r²SCAN+U run on potassium ferrite [Cc] finished: density = 3.34 g/cm³, energy above competing phases = -53 meV/atom
r²SCAN+U+rVV10 run on PbScO(BO3) [Pnma] finished: density = 5.81 g/cm³
r²SCAN+rVV10 run on Y2Mg3P4 [R-3m] finished: density = 3.29 g/cm³, energy above competing phases = 87 meV/atom, cohesive energy = 4.35 eV/atom
r²SCAN run on monoclinic chromium(II) sulfide finished: density = 4.18 g/cm³, cohesive energy = 4.10 eV/atom; vs experimental value: density 4.09 g/cm³ (monoclinic, theoretical density); CrS (phase not stated): cohesive energy 824 kJ/mol (heats of formation)
r²SCAN run on Ta7Bi [P4/nmm], spin-restricted finished: density = 15.47 g/cm³, cohesive energy = 7.23 eV/atom, states at Fermi level = 0.989 per eV per atom
r²SCAN+rVV10 run on rocksalt thorium monoantimonide finished: density = 9.18 g/cm³, cohesive energy = 5.66 eV/atom, states at Fermi level = 0.73 per eV per atom
r²SCAN+rVV10 run on CoHfS3 [C2/m] finished: density = 5.39 g/cm³, energy above competing phases = 108 meV/atom, cohesive energy = 5.35 eV/atom
r²SCAN+rVV10 run on YNbF6 [P21/m] finished: density = 4.20 g/cm³, energy above competing phases = 61 meV/atom, cohesive energy = 5.83 eV/atom